DFT (PBEsol) predicts that FeTi₂N (R3̄m) has an average volume per atom of 11 Å^3/atom. DFT (r2SCAN) predicts that CsCN (cesium cyanide) (Pmmn) has an average volume per atom of 31 Å^3/atom. DFT (PBEsol) predicts that Ba3As2Si2 (Immm) has an average volume per atom of 29 Å^3/atom. DFT (r2SCAN) gives tetragonal Nb₅Ge₃ (at 15 GPa) an average volume per atom of 16 Å^3/atom.